Computed values

We ran r2SCAN+rVV10 on RhCsSe2 (R-3m, rhombohedral) and found that its mass per unit volume is 6.53 g/cm^3, its energy relative to the most stable decomposition products is -9 meV/atom and its atomization energy per atom is 3.85 eV per atom.